## tetragonal HfTi4NbN6 (space group P4mm), Ti_Nb^0, 48-atom cell
rev-vdW-DF2 results
density of states within about 0.4 eV of the Fermi level: 0.417 states/eV per atom

## trigonal Ga4NP2As (space group P3m1), V_As^0, 32-atom cell
r²SCAN results
density of states within about 0.4 eV of the Fermi level: 0.095 states/eV per atom

## tetragonal ordered Ba0.75Ca0.25Mg (space group P4/mmm)
rVV10 results
density of states within about 0.4 eV of the Fermi level: 0.971 states/eV per atom

## tetragonal Ta2Cu3 (space group I4/mmm), Ni_Cu (next to 8 Cu and 4 Ta), 1 in 15
GGA-PBEsol results
density of states within about 0.4 eV of the Fermi level: 0.770 states/eV per atom

## cubic VPt3 (space group Pm-3m), Re_Pt, 1 in 24
r²SCAN results
remark: doubtful
density of states within about 0.4 eV of the Fermi level: 0.879 states/eV per atom
spin polarisation near the Fermi level: 56.33 %
net spin moment of the cell: 10.29 μB
largest spin moment on one atom: 1.700 μB

## Hf3Rh2Al3 (space group P-62m)
GGA-PBEsol results
density of states within about 0.4 eV of the Fermi level: 0.512 states/eV per atom

## beta-ZrSi, Mn_Si, 1 in 12
r²SCAN results
density of states within about 0.4 eV of the Fermi level: 0.396 states/eV per atom
spin polarisation near the Fermi level: 0.87 %
net spin moment of the cell: 3.724 μB
largest spin moment on one atom: 3.463 μB

## tetragonal RhPd2 (space group I4/mmm)
r²SCAN results
density of states within about 0.4 eV of the Fermi level: 1.047 states/eV per atom
spin polarisation near the Fermi level: -30.38 %
largest spin moment on one atom: 1.274 μB